Computed values

clean TiN(100), MoCl5 adsorbed on a full inhibitor layer of pyrrole (bound by pyrrole → C4H4N* + ½ H2; 3.9 per nm²), less one molecule per cell,, lateral cell area: 1.78 nm² by r²SCAN+rVV10 (remark: not checked against measurements) → molecular adsorption energy (negative if bound) -2.96 eV
amorphous WO$_{3}$ with an OH density of 4.1 nm⁻², as a model of native W oxide, (cyclopentadienyl)trimethoxohafnium adsorbed, lateral cell area: 1.46 nm² by rev-vdW-DF2//r²SCAN+rVV10 (remark: not checked against measurements; a structure isn't fully relaxed; one patch of a glass that a learned potential made; the adsorbed molecule has a nearly broken bond) → molecular adsorption energy (negative if bound) -1.64 eV
clean Ru(0001), dichlorobis(cyclopentadienyl)hafnium adsorbed on a full inhibitor layer of acetylacetone (enol) (bound by Hacac → C5H7O2* + ½ H2; 2.5 per nm²), lateral cell area: 1.57 nm² by rev-vdW-DF2//r²SCAN+rVV10 (remark: not checked against measurements) → molecular adsorption energy (negative if bound) -0.84 eV
clean Mo(110), butyltrihydroxysilane adsorbed, lateral cell area: 1.12 nm² by r²SCAN+rVV10 → molecular adsorption energy (negative if bound) -2.02 eV
amorphous HfO$_{2}$ with 6.7 OH per 100 Å² of surface, tetrakis(dimethylamido)hafnium adsorbed on a full inhibitor layer of (dimethylamino)trimethylsilane (bound by SiMe3(NMe2) + H* → SiC3H9* + C2H7N; 2.5 per nm²), lateral cell area: 1.19 nm² by ωB97M-V//r²SCAN+rVV10 (remark: not checked against measurements; one patch of a glass that a learned potential made) → molecular adsorption energy (negative if bound) -1.10 eV
methylated amorphous SiO$_{2}$ as a model for SiOCH, with 2.8 Si–CH$_{3}$ nm⁻² and 1.4 OH nm⁻², MoO2Cl2 adsorbed on a full inhibitor layer of butylphosphonic acid (bound by BuPO3H2 + OH* → PC4H10O3* + H2O; 0.7 per nm²), lateral cell area: 1.45 nm² by ωB97M-V//r²SCAN+rVV10 (remark: not checked against measurements; one patch of a glass that a learned potential made; the slab may have a lower form) → molecular adsorption energy (negative if bound) -0.92 eV
clean W(110), MoCl5 adsorbed on a full inhibitor layer of p-toluidine (bound by toluidine → C7H8N* + ½ H2; 2.0 per nm²), lateral cell area: 1.48 nm² by optB88-vdW//r²SCAN+rVV10 (remark: not checked against measurements; the adsorbed precursor is ionized, so this holds only at about one per cell) → molecular adsorption energy (negative if bound) -2.78 eV
bare Cu(111), MoO2Br2 adsorbed, 0.88 nm² cell by r²SCAN+rVV10 → molecular adsorption energy (negative if bound) -1.71 eV
a-Si$_{3}$N$_{4}$ with 4.3 NH$_{2}$/nm² and 4.3 NH/nm², WF6 adsorbed on a full inhibitor layer of acetylacetone (enol) (bound by Hacac + NH2* → C5H7O2* + NH3; 3.4 per nm²), less one molecule per cell,, lateral cell area: 1.16 nm² by HSE06-D3(BJ)//r²SCAN+rVV10 (remark: not checked against measurements; one patch of a glass that a learned potential made; the slab has a lower form) → molecular adsorption energy (negative if bound) -0.42 eV
amorphous Al2O3 with 7.2 OH per nm², Mo(CO)6 adsorbed on a full inhibitor layer of methanethiol (bound by MeSH + OH* → CH3S* + H2O; 4.5 per nm²), less one molecule per cell,, 1.11 nm² cell by rev-vdW-DF2//r²SCAN+rVV10 (remark: not checked against measurements; includes a rearrangement of the surface; one patch of a glass that a learned potential made; the slab has a lower form) → molecular adsorption energy (negative if bound) -0.55 eV